{"formula": "a-HfO2 with a surface OH coverage of 6.7 per nm²", "case": "reaction C6H6N* + H2 → aniline + H* at a full inhibitor layer of aniline (bound by aniline + OH* → C6H6N* + H2O; 4.2 per nm²), 1.19 nm² of surface per supercell", "xc": "r²SCAN+rVV10", "remark": "one patch of a glass that a learned potential made", "Bader charge on the reacting Hf atom in the transition state [e]": 2.66, "Bader charge on the reacting N atom in the transition state [e]": -1.29}
{"formula": "α-cristobalite SiO2(101) with 4.9 single silanols per nm²", "case": "reaction O-Hf(NEtMe)(OH)2* + H2O → O-Hf(OH)3* + HNEtMe (co-reactant's ligand exchange; following O-H* + Hf(NEtMe)4 → O-Hf(NEtMe)3* + HNEtMe and then O-Hf(NEtMe)3* + H2O → O-Hf(NEtMe)2(OH)* + HNEtMe and then O-Hf(NEtMe)2(OH)* + H2O → O-Hf(NEtMe)(OH)2* + HNEtMe; the grafted Hf is bonded to one O and one OH of the surface), 1.63 nm² cell", "xc": "r²SCAN+rVV10", "Bader charge on the reacting Hf atom in the transition state [e]": 2.71, "Bader charge on the reacting N atom in the transition state [e]": -1.26, "Bader charge on the reacting O atom in the transition state [e]": -1.25, "Bader charge on the reacting H atom in the transition state [e]": 0.58}